Calculated properties

At the PBEsol level, Ru$_{3}$Pt (Pmm2, No. 25) (-0.8% uniaxial strain along [010]) shows a volume of 13.7 Å³/atom. At the PET-OMAD-S (machine-learned potential) level, AlB$_{2}$P$_{3}$ (P3m1, No. 156) (+1% uniaxial strain along [0001]) shows a volume of 14.3 Å³/atom.